Relaxed structures from a DFT study of CH3 adsorbed on Rh(111) precovered with 11.9 O per nm²

They can include metastable forms and reference structures, such as a clean host or a free molecule. Learned potentials proposed many of the starting structures, and made any amorphous part.

A slab (CH3O12Rh64), relaxed in rev-vdW-DF2 with the first 32 atoms held:
80
Lattice="10.7803 0 0 -5.3901 9.336 0 0 0 22.5" pbc="T T F"
Rh 0 1.556 6
Rh 2.695 1.556 6
Rh 5.39 1.556 6
Rh 8.085 1.556 6
Rh -1.347 3.89 6
Rh 1.347 3.89 6
Rh 4.043 3.89 6
Rh 6.738 3.89 6
Rh -2.695 6.224 6
Rh 0 6.224 6
Rh 2.695 6.224 6
Rh 5.39 6.224 6
Rh -4.043 8.558 6
Rh -1.348 8.558 6
Rh 1.348 8.558 6
Rh 4.043 8.558 6
Rh 1.347 0.778 8.2
Rh 4.043 0.778 8.2
Rh 6.738 0.778 8.2
Rh 9.433 0.778 8.2
Rh 0 3.112 8.2
Rh 2.695 3.112 8.2
Rh 5.39 3.112 8.2
Rh 8.085 3.112 8.2
Rh -1.347 5.446 8.2
Rh 1.347 5.446 8.2
Rh 4.043 5.446 8.2
Rh 6.738 5.446 8.2
Rh -2.695 7.78 8.2
Rh 0 7.78 8.2
Rh 2.695 7.78 8.2
Rh 5.39 7.78 8.2
Rh -1.345 2.333 10.342
Rh 6.734 2.336 10.342
Rh 2.698 9.334 10.342
Rh 1.35 2.335 10.371
Rh 4.041 2.338 10.37
Rh -2.694 4.676 10.384
Rh 0.003 4.664 10.373
Rh 2.696 4.667 10.418
Rh 5.386 4.667 10.37
Rh -4.034 7.003 10.387
Rh -1.352 7.004 10.387
Rh 1.353 7.001 10.373
Rh 4.043 6.999 10.371
Rh -5.376 9.328 10.385
Rh -2.692 9.328 10.387
Rh -0.006 9.331 10.384
Rh 2.69 1.544 12.578
Rh -0.052 1.562 12.579
Rh 5.432 1.557 12.579
Rh 8.081 1.558 12.579
Rh -1.382 3.848 12.575
Rh 6.757 3.853 12.579
Rh -0.021 6.236 12.571
Rh 5.398 6.234 12.578
Rh 1.366 8.609 12.575
Rh 4.011 8.6 12.579
Rh 1.313 3.882 12.809
Rh 4.064 3.877 12.8
Rh -2.705 6.18 12.817
Rh 2.684 6.257 12.81
Rh -4.101 8.592 12.819
Rh -1.314 8.588 12.817
O 2.686 0.115 13.929
O 5.522 0.082 13.889
O 10.627 0.088 13.891
O 2.69 2.996 13.914
O 5.498 3.05 13.882
O -0.123 3.051 13.883
O 8.08 4.512 13.889
O 1.232 5.513 13.918
O 4.141 5.508 13.914
O -1.257 6.949 13.923
O 6.634 6.953 13.929
O 2.687 7.916 13.883
C 8.076 1.562 14.67
H 8.076 0.516 15.002
H 7.169 2.084 15.001
H 8.98 2.086 15.002

A slab (CH3O12Rh64), relaxed in rev-vdW-DF2 with the first 32 atoms held:
80
Lattice="10.7803 0 0 -5.3901 9.336 0 0 0 22.5" pbc="T T F"
Rh 0 1.556 6
Rh 2.695 1.556 6
Rh 5.39 1.556 6
Rh 8.085 1.556 6
Rh -1.347 3.89 6
Rh 1.347 3.89 6
Rh 4.043 3.89 6
Rh 6.738 3.89 6
Rh -2.695 6.224 6
Rh 0 6.224 6
Rh 2.695 6.224 6
Rh 5.39 6.224 6
Rh -4.043 8.558 6
Rh -1.348 8.558 6
Rh 1.348 8.558 6
Rh 4.043 8.558 6
Rh 1.347 0.778 8.2
Rh 4.043 0.778 8.2
Rh 6.738 0.778 8.2
Rh 9.433 0.778 8.2
Rh 0 3.112 8.2
Rh 2.695 3.112 8.2
Rh 5.39 3.112 8.2
Rh 8.085 3.112 8.2
Rh -1.347 5.446 8.2
Rh 1.347 5.446 8.2
Rh 4.043 5.446 8.2
Rh 6.738 5.446 8.2
Rh -2.695 7.78 8.2
Rh 0 7.78 8.2
Rh 2.695 7.78 8.2
Rh 5.39 7.78 8.2
Rh 6.744 2.329 10.349
Rh 9.426 2.327 10.346
Rh -2.693 9.328 10.339
Rh 5.392 0 10.393
Rh 1.348 2.329 10.379
Rh 4.045 2.329 10.381
Rh -2.694 4.664 10.377
Rh -0.001 4.671 10.386
Rh 2.698 4.67 10.377
Rh 5.398 4.672 10.382
Rh -1.343 6.995 10.372
Rh 1.355 7.007 10.376
Rh 4.036 7.006 10.377
Rh 6.736 6.998 10.377
Rh 2.697 9.331 10.42
Rh 5.389 9.333 10.388
Rh 2.691 1.473 12.596
Rh 0.004 1.571 12.613
Rh 5.378 1.57 12.605
Rh -1.368 3.954 12.62
Rh 6.753 3.956 12.615
Rh -2.703 6.199 12.612
Rh -0.085 6.234 12.611
Rh 5.456 6.228 12.608
Rh -3.979 8.562 12.593
Rh -1.429 8.562 12.59
Rh 1.341 3.88 12.682
Rh 4.036 3.881 12.684
Rh 2.685 6.235 12.746
Rh 1.284 8.561 12.771
Rh 4.086 8.558 12.76
Rh 8.077 1.586 12.873
O 2.691 2.999 13.834
O -0.038 3.126 13.831
O 5.423 3.128 13.823
O 6.602 0.803 13.92
O 9.555 0.798 13.916
O 8.08 3.287 13.901
O 1.234 5.454 13.854
O 4.139 5.453 13.855
O -0.181 7.758 13.87
O 2.689 7.794 13.908
O 5.551 7.753 13.865
O -2.706 9.334 13.933
C -2.711 6.196 14.711
H 7.151 5.701 15.049
H -2.682 7.245 15.031
H -1.823 5.648 15.05

A slab (CH3O12Rh64), relaxed in rev-vdW-DF2 with the first 32 atoms held:
80
Lattice="10.7803 0 0 -5.3901 9.336 0 0 0 22.5" pbc="T T F"
Rh 0 1.556 6
Rh 2.695 1.556 6
Rh 5.39 1.556 6
Rh 8.085 1.556 6
Rh -1.347 3.89 6
Rh 1.347 3.89 6
Rh 4.043 3.89 6
Rh 6.738 3.89 6
Rh -2.695 6.224 6
Rh 0 6.224 6
Rh 2.695 6.224 6
Rh 5.39 6.224 6
Rh -4.043 8.558 6
Rh -1.348 8.558 6
Rh 1.348 8.558 6
Rh 4.043 8.558 6
Rh 1.347 0.778 8.2
Rh 4.043 0.778 8.2
Rh 6.738 0.778 8.2
Rh 9.433 0.778 8.2
Rh 0 3.112 8.2
Rh 2.695 3.112 8.2
Rh 5.39 3.112 8.2
Rh 8.085 3.112 8.2
Rh -1.347 5.446 8.2
Rh 1.347 5.446 8.2
Rh 4.043 5.446 8.2
Rh 6.738 5.446 8.2
Rh -2.695 7.78 8.2
Rh 0 7.78 8.2
Rh 2.695 7.78 8.2
Rh 5.39 7.78 8.2
Rh 5.4 0.003 10.377
Rh 8.085 0.001 10.421
Rh 10.772 0.008 10.387
Rh 1.345 2.325 10.365
Rh 4.045 2.333 10.374
Rh 6.737 2.326 10.373
Rh 9.429 2.325 10.377
Rh -2.694 4.669 10.373
Rh -0.001 4.671 10.36
Rh 2.694 4.672 10.376
Rh 5.404 4.674 10.366
Rh -4.042 7.007 10.379
Rh -1.359 7.008 10.356
Rh 1.359 7.003 10.37
Rh 4.045 7.018 10.35
Rh -2.689 9.329 10.384
Rh -0.047 6.2 12.516
Rh 4.042 3.912 12.648
Rh -1.357 3.994 12.598
Rh 1.3 3.991 12.59
Rh 6.753 3.963 12.584
Rh -2.707 6.229 12.632
Rh 2.67 6.201 12.625
Rh 5.443 6.217 12.607
Rh -4.006 8.524 12.608
Rh -1.394 8.466 12.611
Rh 5.386 1.546 12.738
Rh 2.672 1.56 12.694
Rh -0.01 1.609 12.795
Rh 8.083 1.599 12.787
Rh 1.305 8.506 12.777
Rh 4.056 8.534 12.821
O 4 0.671 13.842
O 2.631 3.197 13.809
O 5.429 3.201 13.833
O 4.072 5.471 13.824
O 1.38 0.703 13.87
O 6.712 0.769 13.917
O -0.02 3.322 13.88
O 8.089 3.298 13.859
O -0.112 7.588 13.879
O 2.65 7.66 13.915
O 5.529 7.698 13.881
O 9.432 0.802 13.954
C -2.703 6.233 14.732
H -1.778 5.74 15.054
H 7.19 5.679 15.063
H -2.736 7.277 15.067

A slab (CH3O12Rh64), relaxed in rev-vdW-DF2 with the first 32 atoms held:
80
Lattice="10.7803 0 0 -5.3901 9.336 0 0 0 22.5" pbc="T T F"
Rh 0 1.556 6
Rh 2.695 1.556 6
Rh 5.39 1.556 6
Rh 8.085 1.556 6
Rh -1.347 3.89 6
Rh 1.347 3.89 6
Rh 4.043 3.89 6
Rh 6.738 3.89 6
Rh -2.695 6.224 6
Rh 0 6.224 6
Rh 2.695 6.224 6
Rh 5.39 6.224 6
Rh -4.043 8.558 6
Rh -1.348 8.558 6
Rh 1.348 8.558 6
Rh 4.043 8.558 6
Rh 1.347 0.778 8.2
Rh 4.043 0.778 8.2
Rh 6.738 0.778 8.2
Rh 9.433 0.778 8.2
Rh 0 3.112 8.2
Rh 2.695 3.112 8.2
Rh 5.39 3.112 8.2
Rh 8.085 3.112 8.2
Rh -1.347 5.446 8.2
Rh 1.347 5.446 8.2
Rh 4.043 5.446 8.2
Rh 6.738 5.446 8.2
Rh -2.695 7.78 8.2
Rh 0 7.78 8.2
Rh 2.695 7.78 8.2
Rh 5.39 7.78 8.2
Rh 0.006 0 10.379
Rh 2.697 0.002 10.379
Rh 5.403 0.01 10.367
Rh 8.079 0.008 10.37
Rh -1.347 2.343 10.354
Rh 1.353 2.327 10.379
Rh 4.044 2.345 10.355
Rh 6.741 2.332 10.407
Rh 0.002 4.669 10.386
Rh 2.697 4.669 10.386
Rh 5.391 4.659 10.377
Rh 8.086 4.66 10.374
Rh -4.042 7.003 10.376
Rh -1.355 7.006 10.378
Rh 1.348 6.994 10.362
Rh 4.056 7.004 10.374
Rh 0.022 1.501 12.614
Rh 2.659 1.497 12.613
Rh 8.066 1.51 12.648
Rh -2.731 6.297 12.596
Rh 5.408 6.3 12.598
Rh -4.05 8.56 12.631
Rh -1.411 8.557 12.581
Rh 1.339 8.636 12.629
Rh 4.088 8.556 12.58
Rh 5.391 1.51 12.654
Rh 1.338 3.874 12.688
Rh -0.02 6.261 12.699
Rh 2.696 6.258 12.695
Rh -1.375 3.876 12.784
Rh 4.054 3.874 12.785
Rh 6.729 3.921 12.773
O 9.482 0.716 13.848
O -0.042 7.877 13.834
O 2.721 7.873 13.833
O 3.981 0.717 13.852
O 0.032 3.014 13.866
O 2.646 3.012 13.863
O 5.41 3.022 13.907
O 8.052 3.02 13.904
O -1.429 5.547 13.864
O 1.34 5.456 13.85
O 4.108 5.546 13.861
O 6.729 5.598 13.871
C -4.053 8.589 14.733
H 1.394 0.298 15.061
H -3.177 8.02 15.067
H 5.794 8.119 15.067
